DFT results

Formula  Space group  System  Theory  Remark  Result
a Si dangling bond (backed by two Si and one O) near the interface of Al2O3 on Si(001)  -  0.6 Å into the Si from interface 1, the upper (001) face of Si against Al2O3, total charge 0, reaction: Si-H → H in one of that atom's back bonds  HISS  one path at one site in one model; the same calculation in HSE06 missed its lab check  forward activation energy 2.28 eV; reverse barrier 0.11 eV; total-energy change from initial to final state 2.16 eV
Cl-covered Si(001)-2×1, strained by +3.0% in its plane  -  reaction H(g) + Cl* → HCl(g) (abstraction by a radical) at a surface Si atom, 2.51 nm² cell  transition-state theory on RPBE//r2SCAN+rVV10  r2SCAN+rVV10 missed its lab check on barriers  log10(rate/s⁻¹) per free site from the gas at 1 Torr, 400 °C 4.1; log10(rate/s⁻¹) per free site from the gas at 1 Torr, 600 °C 4.5; log10(rate/s⁻¹) per free site from the gas at 1 Torr, 800 °C 4.8; log10(rate/s⁻¹) per free site from the gas at 1 Torr, 1000 °C 5.1
amorphous 2:2:1 indium-gallium-zinc oxide  -  Ga atom (bonded to 4 O at 1.83 to 1.88 Å) (the lower in coupling of 2 such), quenched sample no. 1, free of defects  r2SCAN with semicore states  such values missed their lab check; a learned potential made the glass  quadrupole interaction constant C_Q of the ⁷¹Ga nucleus -20.1 MHz
amorphous InGaZnO4 (cooled at 3 K/ps)  -  H atom (neighbours Ga at 1.63 Å (which has 3 O), In at 2.13 Å (5 O); nearest O at 2.55 and 2.68 Å) at interstitial H (charge -1; as H on metal; nearest metals Ga at 1.6 Å, In at 2.1 Å, Zn at 2.6 Å, Zn at 3.2 Å and Zn at 3.3 Å)  DFT-r2SCAN  such values missed their lab check, which had only other elements; a learned potential made the glass; usually not the lowest form at this charge; includes a lasting rearrangement of the glass  ²H quadrupolar coupling constant (C_Q) 0.055 MHz; quadrupole asymmetry parameter η 0.43
titanium substituted for aluminum at the (101)[010] symmetrical tilt grain boundary in theta-CuAl2  -  A = 0.92 nm² per solute  RPBE  not checked against measurements; a lower structure of the clean boundary exists  lowest segregation energy, referenced to a substitutional site in bulk CuAl2 (negative values favour segregation) -0.14 eV
α-cristobalite SiO2(101) with 4.9 single silanols per nm²  -  reaction O-HfCl3* + Me2NNH2 → O-HfCl2(NHNMe2)* + HCl (co-reactant's ligand exchange; following O-H* + HfCl4 → O-HfCl3* + HCl; the grafted Hf is bonded to one O and one OH of the surface), 1.63 nm² cell  r2SCAN+rVV10  this method missed its lab check on barriers; a barrierless path may exist; a lower path may exist; the saddle may be that of another motion  activation barrier from the adsorbed state 1.05 eV; transition-state energy relative to the separated reactants -0.17 eV; activation energy of the reverse reaction starting from an intermediate 0.39 eV; ΔE‡_overall, largest rise from any state to a subsequent one, desorption step included 1.43 eV
tetragonal YAu2  I4/mmm  -  DFT-r2SCAN  not checked against measurements  electron-phonon coupling constant λ 0.221; a-axis transport EPC constant 0.245; λtr along the c axis 0.204; ω_log 9.47 meV
tetragonal TiAl3  I4/mmm  N interstitial, N at its preferred site, with 4 Al and 2 Ti in its coordination shell  DFT-r2SCAN  -  smallest ħω of the three localized N modes in a rigid host lattice 30 meV; second-lowest of the three local vibrational mode energies of N (host atoms fixed) 70 meV; highest of the three localised-mode energies of nitrogen (frozen host) 76 meV